DFT results

With DFT (PBE), we obtain for InAlSb2 (R3m, no. 160) (cell parameters taken from GaAlSb2) a bulk modulus B of 65 GPa. With Stillinger-Weber (force field), we obtain for HgZnSTe (P3m1, no. 156) a bulk modulus B of 65 GPa. With GFN1-xTB (tight binding), we obtain for zinc-blende SiGe a bulk modulus B of 76 GPa. Calculations on CoPtAl2 (P4/mmm) with DFT (PBE) yield a bulk modulus B of 179 GPa. With PET-OMAD-S (machine-learned potential), we obtain for In2Ga3AsN6 (P3m1, no. 156) a bulk modulus B of 142 GPa. With DFT (PBEsol), we obtain for InGaNAs (R3m, no. 160) a bulk modulus B of 91 GPa. Calculations on Mg6S2SeTe3 (Cm, no. 8) with SevenNet-0 (machine-learned potential) yield a bulk modulus B of 40 GPa. Calculations on HgCdSeTe (P3m1, no. 156) with Stillinger-Weber (force field) yield a bulk modulus B of 47 GPa. With PET-MAD-S 1.6 (machine-learned potential), we obtain for K2FCl (P4/mmm) a bulk modulus B of 24 GPa. With MACE-MPA-0+D3(BJ) (machine-learned potential), we obtain for Sr2HfPbO6 (Fm-3m, no. 225) a bulk modulus B of 147 GPa. With MACE-MPA-0 (machine-learned potential), we obtain for TiSiC2 (P63mc, no. 186) a bulk modulus B of 135 GPa. Calculations on Mg2Pd3O8 (P63mc) with DFT (PBEsol) yield a bulk modulus B of 136 GPa. Calculations on GaAlNP (Pmm2) with DFT (PBE) yield a bulk modulus B of 113 GPa. Calculations on indium monobismuthide (InBi) (P63/mmc, no. 194) with DFT-LDA yield a bulk modulus B of 53 GPa. Calculations on Ba3HfTi2O9 (Cmm2, no. 35) with MACE-MPA-0 (machine-learned potential) yield a bulk modulus B of 130 GPa. With DFT (PBE), we obtain for AlB2N2P (P3m1) a bulk modulus B of 204 GPa.